HSE06 run on MoSi₂ (space group #123), on the lattice of MoAl2 finished: computed band-gap energy = 0.0 eV
MS1 run on In3Ga2Al2P7 (space group R3m) finished: computed band-gap energy = 1.5 eV
DD-r2SCANH run on TaIrSi (space group #216) finished: computed band-gap energy = 1.3 eV
HSE06 run on TiNbRu₄Rh₂Al₄ (space group #12) finished: computed band-gap energy = 0.0 eV